{"formula": "Cs2 O4 U1", "sg": "I4/mmm", "xc": "HISS+SOC", "computed minimum vertical band gap [eV]": 4.465}
{"formula": "As1 In6 P4 Sb1", "sg": "P3m1", "xc": "r2SCAN", "lattice parameter along the a axis [Å]": 4.262, "lattice constant c [Å]": 21.11, "density ρ [g cm⁻³]": 5.047, "⟨dNN⟩ [Å]": 2.596, "shortest In–neighbor distance in the first coordination shell [Å]": 2.566, "longest In–neighbour distance in the first coordination sphere [Å]": 2.834}
{"formula": "Ag2 Al1 B1 O4", "sg": "I-4", "xc": "r2SCAN", "volume [Å3/atom]": 11}
{"formula": "Ni4 Si1", "sg": "P4/nmm", "xc": "MACE-MPA-0 (machine-learned potential)", "E_f [eV atom⁻¹]": -0.2}